Simulation summary

We ran an independent-particle absorption spectrum with spin-orbit coupling (r2SCAN, with HSE06's shift) on Pb3O4H2 (P-421c) (gap: HSE06, wavelength: 589, thickness: 500) and found that its calculated blueshift of the optical absorption onset from the electronic band gap, spin–orbit effects included is 0.18 eV, its refractive index at 589 nm including spin-orbit coupling is 2.30 and its birefringence Δn at 589 nm including spin-orbit coupling is 0.047.